DFT results

With r²SCAN+rVV10, we obtain for beta-TiBr3 (pressurized to 3 GPa) (remark: doubtful: the k-mesh, or the interpolation on it, may be too coarse) a DOS near EF (about ±0.2 eV) of 0.630 states/eV per atom, a DOS spin polarization near EF of 52.11 % and a maximum local spin moment of 0.129 μ_B.